Formula  Case  Functional  Remark  Binding energy E_b of the silicon 2p3/2 level with respect to the vacuum level of the surface without adsorbates (calibrated to one measured line) [eV]  Si 2p3/2 CLS relative to the substrate component [eV]  Initial-state contribution to the substrate-referenced silicon 2p3/2 binding-energy shift [eV]  Final-state relaxation term in BE(Si 2p3/2) − BE(substrate Si 2p3/2) [eV]
Si(111):Cl with a single Cl on every topmost Si atom  surface Si atom (bonded to 3 Si, and to C of the adsorbate; 2.0 Å below the adsorbate-free surface's top heavy atom) beside reacted CF2 (turned into CClF2 (with Cl from the slab, on Si)), surface coverage 0.87 nm⁻²  r2SCAN ΔSCF on r2SCAN+rVV10 geometries  other products may be lower  105.39  0.32  0.11  0.21